Relaxed structures from a DFT study of O on Si's site at the 30° Shockley partial in Si (Fd-3m)

They can include metastable forms and reference structures, such as a clean host or a free molecule. Learned potentials proposed many of the starting structures, and made any amorphous part.

The defect in the dipole's cell (OSi575, charge -2), relaxed in r2SCAN:
576
Lattice="20.5541 -18.8822 0.9265 19.5229 18.8822 -0.7957 0 0 15.3992" pbc="T T T"
Si 11.986 9.037 -0.325
Si 27.567 9.81 -0.258
Si 16.492 5.887 -0.158
Si 25.368 6.677 -0.162
Si 25.355 9.023 -0.179
Si 14.224 9.824 -0.222
Si 14.246 12.196 -0.215
Si 16.547 3.531 -0.083
Si 23.212 3.535 -0.057
Si 23.16 5.886 -0.119
Si 18.717 6.668 -0.126
Si 18.7 9.024 -0.148
Si 20.925 9.807 -0.138
Si 20.938 12.163 -0.116
Si 23.158 12.948 -0.135
Si 16.491 12.963 -0.141
Si 16.549 15.323 -0.078
Si 23.197 15.304 -0.072
Si 21.008 2.741 -0.04
Si 18.792 16.11 -0.041
Si 18.924 -0.401 0.09
Si 14.56 0.386 0.081
Si 21.13 0.388 0.073
Si 16.85 -3.546 0.218
Si 19.058 -2.755 0.193
Si 12.389 -0.417 0.152
Si 12.434 -2.786 0.278
Si 25.775 -2.718 0.264
Si 28.097 -6.634 0.404
Si 10.292 -6.042 0.442
Si 10.293 -3.732 0.443
Si 30.337 -3.393 0.434
Si 30.323 -5.797 0.495
Si 8.052 -6.738 0.56
Si 5.883 -2.779 0.672
Si 32.603 -2.698 0.802
Si 5.959 -0.397 0.846
Si 3.795 0.41 0.927
Si 39.496 -0.399 1.015
Si 37.281 0.399 1.031
Si 32.769 -0.347 1.18
Si 4.066 2.765 1.157
Si 6.335 3.533 1.243
Si 6.379 5.9 1.32
Si 33.088 3.601 1.428
Si 33.121 5.938 1.478
Si 8.628 6.657 1.516
Si 28.681 6.719 1.642
Si 28.683 9.055 1.649
Si 10.872 9.857 1.571
Si 9.195 -0.628 1.722
Si 10.951 2.692 1.681
Si 30.876 2.884 1.694
Si 13.13 5.881 1.676
Si 15.36 6.672 1.749
Si 15.349 9.035 1.716
Si 13.173 3.518 1.764
Si 26.494 3.581 1.85
Si 19.833 5.881 1.81
Si 26.477 5.923 1.767
Si 22.05 6.666 1.807
Si 22.031 9.019 1.786
Si 17.582 9.813 1.769
Si 24.248 9.801 1.756
Si 24.254 12.149 1.774
Si 17.601 12.173 1.787
Si 19.833 12.956 1.813
Si 17.674 2.741 1.866
Si 24.313 2.757 1.884
Si 19.889 3.527 1.876
Si 19.886 15.314 1.877
Si 22.113 16.108 1.872
Si 22.263 -0.396 2.003
Si 28.794 -0.36 1.983
Si 11.255 0.366 2.048
Si 17.814 0.389 2.017
Si 24.458 0.407 1.983
Si 17.938 -16.124 2.072
Si 20.171 -15.326 2.063
Si 20.23 -12.968 2.145
Si 20.191 -3.536 2.126
Si 15.737 -2.759 2.142
Si 22.409 -2.748 2.132
Si 15.608 -0.405 2.053
Si 15.811 -12.167 2.201
Si 22.464 -12.18 2.166
Si 15.822 -9.817 2.232
Si 22.488 -9.819 2.201
Si 18.039 -9.031 2.197
Si 24.721 -9.036 2.25
Si 18.023 -6.678 2.189
Si 24.715 -6.673 2.231
Si 20.241 -5.891 2.181
Si 13.539 -3.561 2.204
Si 26.907 -3.514 2.228
Si 13.578 -5.916 2.251
Si 26.944 -5.877 2.305
Si 9.178 -2.889 2.334
Si 29.128 -2.685 2.306
Si 30.865 0.615 2.26
Si 29.2 -9.84 2.399
Si 11.387 -9.078 2.352
Si 11.381 -6.737 2.376
Si 31.444 -6.639 2.451
Si 6.947 -5.965 2.505
Si 6.969 -3.625 2.548
Si 33.696 -5.897 2.635
Si 33.748 -3.534 2.701
Si 7.262 0.363 2.696
Si 36.012 -2.77 2.787
Si 2.705 -0.403 2.832
Si 0.507 0.401 2.862
Si 36.272 -0.413 2.98
Si 34.109 0.397 3.026
Si 7.479 2.706 3.152
Si 34.189 2.767 3.294
Si 32.021 6.712 3.427
Si 9.75 3.436 3.537
Si 9.751 5.829 3.474
Si 11.985 9.037 3.524
Si 29.779 3.716 3.592
Si 29.781 6.023 3.571
Si 11.984 6.656 3.574
Si 14.227 9.813 3.631
Si 27.58 9.806 3.604
Si 14.253 12.18 3.643
Si 14.314 2.734 3.731
Si 27.635 2.78 3.745
Si 16.485 5.886 3.693
Si 23.167 5.889 3.736
Si 18.712 6.667 3.724
Si 25.375 6.69 3.699
Si 18.698 9.025 3.699
Si 25.36 9.035 3.678
Si 20.923 9.809 3.711
Si 20.942 12.167 3.73
Si 16.494 12.954 3.716
Si 23.166 12.953 3.712
Si 21.011 2.743 3.817
Si 16.538 3.527 3.769
Si 23.213 3.536 3.805
Si 16.555 15.312 3.783
Si 23.217 15.31 3.771
Si 18.793 16.106 3.817
Si 18.96 -0.397 3.94
Si 25.521 -0.391 3.944
Si 21.163 0.392 3.929
Si 27.689 0.415 3.89
Si 21.266 -16.116 3.979
Si 16.874 -15.315 4.029
Si 23.512 -15.323 4.013
Si 19.069 -2.751 4.043
Si 14.452 0.384 3.962
Si 16.913 -12.96 4.107
Si 23.574 -12.963 4.094
Si 19.134 -12.174 4.082
Si 19.148 -9.818 4.118
Si 21.373 -9.033 4.125
Si 21.358 -6.677 4.114
Si 16.912 -5.896 4.117
Si 23.584 -5.894 4.143
Si 16.861 -3.543 4.066
Si 23.534 -3.538 4.08
Si 12.427 -2.78 4.135
Si 25.753 -2.738 4.122
Si 12.239 -0.433 4.057
Si 25.818 -12.186 4.163
Si 25.845 -9.818 4.187
Si 14.716 -9.035 4.169
Si 14.701 -6.686 4.165
Si 12.509 -9.839 4.251
Si 28.085 -9.032 4.3
Si 28.092 -6.653 4.253
Si 10.251 -5.923 4.3
Si 30.33 -5.831 4.347
Si 10.235 -3.56 4.308
Si 30.341 -3.444 4.283
Si 8.05 -6.73 4.418
Si 5.924 -2.799 4.515
Si 32.633 -2.736 4.62
Si 6.133 -0.433 4.631
Si 3.923 0.391 4.723
Si 30.936 0.604 4.716
Si 33.001 -0.403 4.932
Si 39.505 -0.407 4.916
Si 37.318 0.399 4.955
Si 4.08 2.756 4.996
Si 6.345 3.519 5.077
Si 33.128 3.611 5.249
Si 6.385 5.889 5.162
Si 33.137 5.947 5.325
Si 30.934 2.848 5.407
Si 8.631 6.651 5.362
Si 10.872 9.848 5.426
Si 10.922 2.678 5.547
Si 13.118 5.874 5.53
Si 28.696 6.709 5.539
Si 28.69 9.047 5.526
Si 13.155 3.505 5.619
Si 26.493 5.903 5.614
Si 15.353 6.663 5.602
Si 15.347 9.026 5.571
Si 22.029 9.021 5.636
Si 17.582 9.804 5.62
Si 24.244 9.806 5.609
Si 17.609 12.163 5.637
Si 24.247 12.152 5.63
Si 28.996 -0.35 5.728
Si 17.674 2.744 5.713
Si 24.339 2.748 5.731
Si 19.886 3.529 5.726
Si 26.536 3.551 5.671
Si 19.832 5.884 5.659
Si 22.048 6.669 5.656
Si 19.839 12.952 5.662
Si 19.9 15.309 5.724
Si 22.128 16.108 5.715
Si 17.835 0.392 5.846
Si 17.954 -16.116 5.936
Si 20.181 -15.317 5.923
Si 15.639 -0.405 5.863
Si 22.266 -0.399 5.883
Si 24.465 0.397 5.876
Si 20.236 -12.96 6.001
Si 15.825 -12.158 6.049
Si 22.466 -12.173 6.021
Si 18.023 -6.675 6.045
Si 20.241 -5.891 6.035
Si 20.188 -3.536 5.981
Si 15.744 -2.759 5.986
Si 22.404 -2.752 5.99
Si 11.1 0.346 5.997
Si 15.827 -9.81 6.085
Si 22.491 -9.813 6.053
Si 18.043 -9.027 6.05
Si 24.725 -9.031 6.102
Si 24.722 -6.667 6.081
Si 13.584 -5.915 6.096
Si 13.546 -3.562 6.053
Si 26.925 -3.507 6.074
Si 29.16 -2.684 6.14
Si 29.199 -9.848 6.249
Si 11.39 -9.075 6.184
Si 11.385 -6.737 6.182
Si 26.955 -5.873 6.153
Si 31.443 -6.653 6.31
Si 9.151 -2.879 6.313
Si 6.94 -5.97 6.368
Si 6.95 -3.63 6.431
Si 33.695 -5.91 6.487
Si 33.747 -3.549 6.549
Si 36.005 -2.772 6.64
Si 2.79 -0.404 6.638
Si 7.093 0.391 6.65
Si 0.602 0.401 6.684
Si 36.2 -0.408 6.862
Si 34.014 0.429 6.906
Si 9.147 -0.623 6.965
Si 7.449 2.724 7.022
Si 34.167 2.785 7.152
Si 9.743 5.835 7.33
Si 32.031 6.706 7.279
Si 9.734 3.446 7.394
Si 29.866 3.514 7.432
Si 29.838 5.879 7.417
Si 11.98 6.658 7.429
Si 11.984 9.04 7.38
Si 16.489 5.889 7.544
Si 25.373 6.679 7.536
Si 25.357 9.024 7.522
Si 14.227 9.813 7.484
Si 27.574 9.797 7.463
Si 14.256 12.179 7.495
Si 14.325 2.734 7.577
Si 27.664 2.767 7.586
Si 16.543 3.532 7.619
Si 23.214 3.531 7.642
Si 23.164 5.884 7.582
Si 18.714 6.669 7.575
Si 18.698 9.026 7.553
Si 20.922 9.809 7.563
Si 20.936 12.166 7.586
Si 16.501 12.948 7.561
Si 23.156 12.952 7.568
Si 16.569 15.305 7.623
Si 23.195 15.307 7.63
Si 27.903 0.429 7.7
Si 21.01 2.74 7.661
Si 18.81 16.106 7.661
Si 21.285 -16.114 7.83
Si 18.933 -0.399 7.801
Si 25.678 -0.388 7.774
Si 14.555 0.387 7.782
Si 21.143 0.387 7.79
Si 16.866 -15.316 7.886
Si 23.527 -15.322 7.859
Si 23.582 -12.962 7.941
Si 19.134 -12.173 7.936
Si 16.854 -3.541 7.92
Si 23.548 -3.53 7.93
Si 19.064 -2.752 7.898
Si 12.385 -0.418 7.852
Si 16.912 -12.96 7.961
Si 25.825 -12.191 8.01
Si 19.151 -9.816 7.971
Si 25.849 -9.82 8.037
Si 14.712 -9.04 8.023
Si 21.376 -9.03 7.977
Si 14.692 -6.69 8.02
Si 21.366 -6.672 7.965
Si 16.904 -5.896 7.971
Si 23.593 -5.888 7.993
Si 12.433 -2.787 7.979
Si 25.775 -2.739 7.97
Si 12.497 -9.829 8.103
Si 28.093 -6.653 8.106
Si 10.293 -6.044 8.146
Si 10.292 -3.733 8.145
Si 30.337 -3.434 8.139
Si 28.087 -9.033 8.15
Si 30.327 -5.825 8.201
Si 8.056 -6.746 8.271
Si 5.882 -2.777 8.374
Si 32.63 -2.743 8.464
Si 5.955 -0.394 8.548
Si 3.79 0.411 8.631
Si 39.585 -0.409 8.727
Si 37.405 0.396 8.749
Si 32.931 -0.409 8.796
Si 4.065 2.766 8.859
Si 6.335 3.533 8.944
Si 6.379 5.9 9.023
Si 33.123 3.6 9.135
Si 33.137 5.937 9.183
Si 8.628 6.658 9.22
Si 10.871 9.862 9.281
Si 9.19 -0.627 9.422
Si 10.949 2.693 9.38
Si 30.939 2.823 9.405
Si 13.128 5.882 9.378
Si 26.494 5.904 9.447
Si 28.717 6.649 9.362
Si 15.348 9.034 9.425
Si 28.7 9.005 9.362
Si 13.171 3.518 9.464
Si 26.523 3.561 9.49
Si 19.832 5.881 9.509
Si 15.358 6.672 9.453
Si 22.049 6.666 9.504
Si 22.03 9.019 9.485
Si 17.582 9.811 9.474
Si 24.247 9.801 9.455
Si 24.253 12.149 9.475
Si 17.603 12.17 9.495
Si 19.833 12.955 9.518
Si 17.672 2.741 9.565
Si 24.338 2.745 9.564
Si 19.888 3.526 9.574
Si 19.888 15.312 9.585
Si 22.114 16.109 9.577
Si 22.312 -0.395 9.709
Si 28.939 -0.356 9.716
Si 11.25 0.366 9.747
Si 17.808 0.388 9.716
Si 24.533 0.398 9.69
Si 17.952 -16.12 9.789
Si 20.181 -15.32 9.774
Si 20.197 -3.534 9.83
Si 15.735 -2.761 9.843
Si 22.418 -2.747 9.839
Si 15.603 -0.407 9.752
Si 20.237 -12.963 9.852
Si 15.823 -12.163 9.905
Si 22.469 -12.177 9.871
Si 15.827 -9.815 9.936
Si 22.491 -9.816 9.905
Si 18.044 -9.029 9.9
Si 18.028 -6.676 9.892
Si 24.72 -6.67 9.933
Si 20.247 -5.889 9.884
Si 13.537 -3.564 9.905
Si 26.921 -3.515 9.931
Si 31.084 0.533 9.91
Si 24.725 -9.034 9.952
Si 13.576 -5.92 9.955
Si 26.951 -5.877 10.007
Si 9.176 -2.888 10.034
Si 29.147 -2.694 10.01
Si 29.199 -9.839 10.105
Si 11.388 -9.085 10.06
Si 11.38 -6.743 10.081
Si 31.442 -6.631 10.168
Si 6.945 -5.963 10.206
Si 6.967 -3.622 10.249
Si 33.7 -5.899 10.337
Si 33.75 -3.537 10.396
Si 7.258 0.364 10.398
Si 36.026 -2.787 10.479
Si 2.718 -0.404 10.551
Si 0.526 0.4 10.592
Si 34.25 0.369 10.643
Si 36.381 -0.445 10.667
Si 7.48 2.706 10.852
Si 34.169 2.726 11.015
Si 32.015 6.677 11.133
Si 9.751 3.436 11.238
Si 9.752 5.829 11.176
Si 11.985 9.039 11.228
Si 29.809 5.901 11.303
Si 11.985 6.657 11.276
Si 14.224 9.821 11.338
Si 27.581 9.797 11.294
Si 14.313 2.733 11.429
Si 27.609 2.799 11.414
Si 29.811 3.549 11.359
Si 16.485 5.884 11.394
Si 23.17 5.884 11.426
Si 18.711 6.666 11.424
Si 25.381 6.675 11.382
Si 18.699 9.024 11.401
Si 25.362 9.024 11.369
Si 20.923 9.809 11.411
Si 14.246 12.192 11.353
Si 20.942 12.166 11.433
Si 16.491 12.955 11.422
Si 23.165 12.952 11.413
Si 21.018 2.741 11.507
Si 16.538 3.526 11.468
Si 23.224 3.531 11.486
Si 16.546 15.313 11.492
Si 23.217 15.309 11.474
Si 18.787 16.106 11.522
Si 18.961 -0.401 11.631
O 31.468 0.325 11.551
Si 21.166 0.389 11.613
Si 27.828 0.473 11.618
Si 21.275 -16.114 11.688
Si 16.854 -15.326 11.746
Si 23.518 -15.319 11.718
Si 19.066 -2.755 11.742
Si 25.635 -0.372 11.661
Si 14.448 0.383 11.66
Si 16.906 -12.973 11.815
Si 23.578 -12.958 11.798
Si 19.129 -12.177 11.789
Si 19.148 -9.82 11.823
Si 21.375 -9.029 11.828
Si 21.367 -6.671 11.817
Si 16.907 -5.904 11.818
Si 23.596 -5.881 11.846
Si 16.857 -3.549 11.766
Si 23.555 -3.523 11.785
Si 12.425 -2.781 11.834
Si 25.784 -2.717 11.828
Si 12.235 -0.434 11.755
Si 25.821 -12.18 11.866
Si 25.85 -9.81 11.891
Si 14.707 -9.053 11.872
Si 14.697 -6.699 11.868
Si 12.503 -9.865 11.956
Si 28.086 -9.021 12.005
Si 28.096 -6.637 11.96
Si 10.249 -5.924 11.999
Si 10.234 -3.561 12.007
Si 30.335 -3.404 12.006
Si 8.05 -6.736 12.112
Si 30.321 -5.803 12.064
Si 5.922 -2.796 12.215
Si 32.612 -2.698 12.289
Si 6.135 -0.432 12.337
Si 32.826 -0.324 12.335
Si 3.927 0.392 12.438
Si 39.488 -0.408 12.638
Si 37.292 0.396 12.683
Si 4.085 2.757 12.699
Si 6.349 3.521 12.778
Si 6.388 5.892 12.863
Si 32.932 3.405 12.973
Si 33.053 5.806 13.023
Si 8.633 6.655 13.063
Si 10.872 9.856 13.127
Si 10.924 2.678 13.247
Si 13.12 5.871 13.229
Si 28.69 6.695 13.219
Si 28.687 9.037 13.21
Si 30.682 2.466 13.275
Si 13.158 3.503 13.318
Si 26.483 5.902 13.309
Si 15.354 6.664 13.302
Si 22.051 6.665 13.349
Si 15.348 9.028 13.271
Si 22.03 9.017 13.332
Si 17.582 9.806 13.322
Si 24.246 9.798 13.302
Si 24.249 12.146 13.327
Si 17.607 12.166 13.341
Si 17.677 2.742 13.41
Si 24.329 2.752 13.425
Si 19.892 3.527 13.419
Si 26.524 3.554 13.37
Si 19.835 5.881 13.355
Si 19.837 12.953 13.364
Si 19.894 15.31 13.427
Si 22.123 16.107 13.416
Si 17.832 0.39 13.535
Si 24.46 0.4 13.545
Si 17.95 -16.118 13.642
Si 20.18 -15.315 13.626
Si 15.637 -0.407 13.557
Si 22.261 -0.401 13.562
Si 29.165 0.058 13.553
Si 20.239 -12.956 13.703
Si 15.759 -12.236 13.75
Si 22.472 -12.161 13.723
Si 18.01 -6.697 13.743
Si 20.231 -5.903 13.733
Si 20.183 -3.545 13.679
Si 15.741 -2.761 13.684
Si 22.401 -2.754 13.685
Si 11.103 0.346 13.697
Si 15.793 -9.865 13.785
Si 22.504 -9.796 13.754
Si 18.016 -9.059 13.75
Si 24.743 -8.999 13.802
Si 24.754 -6.621 13.784
Si 13.581 -5.919 13.794
Si 13.543 -3.565 13.751
Si 27.011 -3.383 13.778
Si 11.385 -9.082 13.879
Si 11.383 -6.743 13.879
Si 26.999 -5.79 13.856
Si 29.271 -2.435 13.852
Si 29.201 -9.843 13.951
Si 31.437 -6.641 14.013
Si 9.151 -2.878 14.011
Si 6.939 -5.967 14.058
Si 6.95 -3.628 14.127
Si 33.677 -5.867 14.184
Si 33.713 -3.489 14.253
Si 35.976 -2.754 14.336
Si 2.777 -0.405 14.347
Si 0.582 0.399 14.399
Si 7.101 0.391 14.351
Si 36.014 -0.381 14.521
Si 33.742 0.444 14.535
Si 9.152 -0.623 14.665
Si 7.452 2.724 14.722
Si 34.117 2.763 14.854
Si 9.745 5.835 15.029
Si 32.009 6.685 14.967
Si 9.736 3.445 15.094
Si 29.802 5.911 15.119
Si 11.982 6.656 15.126
Si 29.78 3.559 15.156
Si 14.328 2.733 15.275
Si 27.588 2.808 15.339
Si 27.782 0.469 15.412
Si 21.287 -16.115 15.528
Si 25.595 -0.374 15.472
Si 16.829 -15.331 15.576
Si 23.528 -15.321 15.557
Si 23.584 -12.96 15.64
Si 19.118 -12.181 15.632
Si 23.549 -3.526 15.623
Si 16.891 -12.977 15.656
Si 25.827 -12.185 15.707
Si 19.144 -9.824 15.667
Si 25.852 -9.812 15.734
Si 14.702 -9.051 15.718
Si 21.371 -9.032 15.674
Si 14.687 -6.698 15.715
Si 21.363 -6.675 15.662
Si 16.898 -5.902 15.667
Si 23.591 -5.883 15.69
Si 12.49 -9.844 15.795
Si 28.088 -9.02 15.847
